Simulation summary

Q: What does GGA-PBE give for PdFe2Pt4Ni5 [Pmm2, No. 25]?
A: The net moment is 0.9 μB/atom.

Task: estimate the PBE0 result for MnO2 [P42nm, No. 102] (+1% uniaxial strain along [110]).
Answer: net moment 0.0 μB/atom